First-principles data

compound, symmetry, functional, conduction-band effective mass [m_e]
ordered AgI0.8Cl0.2, "R3m, #160", r²SCAN+rVV10, 0.26